Simulation summary

the reaction AlH3Cl* + MoCl4* → MoHCl4* + AlH2Cl* on Mo(110) was studied in rev-vdW-DF2 (remark: this method puts whole depositions too far uphill; a bond is so stretched that an adsorbate may be little more than its pieces), where its ΔrE for separately adsorbed species equals 0.58 eV.